First-principles data

Calculations on L12 PtNi₃ [Pm3̄m, #221] with AM05 yield a D(E) averaged from about 0.4 eV below to about 0.4 eV above EF of 1.548 states/eV per atom, a spin polarisation of the electronic states near the Fermi level of -52.05 % and a highest spin magnetic moment among all atomic sites of 0.703 μ_B.